HSE06 predicts that Cs2SrTa2O7 (I4/mmm) has a calculated minimum direct energy gap of 4.18 eV.